First-principles data

CsCeSiSe4 (P212121, no. 19) was studied in r2SCAN, where its enthalpy of formation equals -1.5 eV/atom.
Within r2SCAN, BiRuO4 (P21/c) is found to have an enthalpy of formation of -1.2 eV/atom.
Ca3GaAs3 (Pnma, no. 62) was studied in r²SCANh, where its enthalpy of formation equals -1.2 eV/atom.
Within r²SCAN+rVV10, Ba5Bi3F (Pnma, no. 62) is found to have an enthalpy of formation of -1.7 eV/atom.
Within r2SCAN, V2AgN (P63/mmc, no. 194) is found to have an enthalpy of formation of -0.6 eV/atom.
Hf6NiSn2 (P-62m, no. 189) was studied in r2SCAN, where its enthalpy of formation equals -0.4 eV/atom.
Within r²SCAN+rVV10, MgBeSn2As4 (I-4, no. 82) is found to have an enthalpy of formation of -0.3 eV/atom.
Experimentally, Ag3Sb (phase not stated) has a formation enthalpy of -23 kJ/mol (298 K). Within r2SCAN, Ag3Sb (Fm-3m, no. 225) is found to have an enthalpy of formation of 0.1 eV/atom.
Within r²SCAN+rVV10, Cu2HgSiSeS3 (Cm, no. 8) is found to have an enthalpy of formation of -0.5 eV/atom.
Ge3P4 (P-43m, no. 215) was studied in r2SCAN, where its enthalpy of formation equals 0.0 eV/atom.
TiTa5C3 (C2/m, no. 12) was studied in r2SCAN, where its enthalpy of formation equals -0.6 eV/atom.
Within r²SCAN+U, beta-sodium manganese dioxide is found to have an enthalpy of formation of -2.1 eV/atom.
Sc2In2Se (R-3m, no. 166) was studied in r2SCAN, where its enthalpy of formation equals -0.9 eV/atom.
ZrMoN2 (P63/mmc, no. 194) was studied in r²SCAN+rVV10, where its enthalpy of formation equals -1.0 eV/atom.
Sc5Sb4Se (Immm, no. 71) was studied in r²SCAN+rVV10, where its enthalpy of formation equals -1.3 eV/atom.
Within r²SCAN+rVV10, pseudobrookite Sc2TiO5 is found to have an enthalpy of formation of -3.7 eV/atom.
Within r2SCAN, Ruddlesden-Popper Sr2NdMn2O7 is found to have an enthalpy of formation of -2.9 eV/atom.
Within r²SCAN+rVV10, CdAsP (C2) is found to have an enthalpy of formation of -0.1 eV/atom.
Within r²SCAN+rVV10, MgIn2GeN4 (I-42m) is found to have an enthalpy of formation of -0.4 eV/atom.
MgPt2Se6 (C2/m) (no spin) was studied in r2SCAN, where its enthalpy of formation equals -0.5 eV/atom.
Ca6Al2O (C2/m, no. 12) was studied in r2SCAN, where its enthalpy of formation equals -0.8 eV/atom.
PaTaO5 (Pbcm, no. 57) was studied in r2SCAN, where its enthalpy of formation equals -3.5 eV/atom.
Measurements on Na2SO4 (Fddd) find a formation enthalpy of -330.9 kcal/mol (V, 298 K). Within r2SCAN, thenardite (Na2SO4) (Fddd) is found to have an enthalpy of formation of -2.0 eV/atom.
Within r²SCAN+rVV10, CaHf(AsO4)2 (C2/m, no. 12) is found to have an enthalpy of formation of -2.4 eV/atom.
Mg2VO3 (Immm, no. 71) was studied in r²SCAN+U, where its enthalpy of formation equals -2.7 eV/atom.
SmCoGa2 (Cmmm, no. 65) was studied in r2SCAN, where its enthalpy of formation equals -0.5 eV/atom.
Within HSEsol, MgCdO2 (Pna21) is found to have an enthalpy of formation of -1.9 eV/atom.
Within r2SCAN, Ag6ZnIn2 (P42/mnm, no. 136) is found to have an enthalpy of formation of 0.0 eV/atom.
Ce2Pt3Al5 (Cmc21, no. 36) was studied in r2SCAN, where its enthalpy of formation equals -1.0 eV/atom.
Within r2SCAN, HfTi6Sn4 (R-3m, no. 166) is found to have an enthalpy of formation of -0.4 eV/atom.
Within r2SCAN, Fe3Ni6Zn (P21/m, no. 11) is found to have an enthalpy of formation of -0.1 eV/atom.
Within r²SCAN+rVV10, Mo3Te4 (R-3, no. 148) is found to have an enthalpy of formation of -0.3 eV/atom.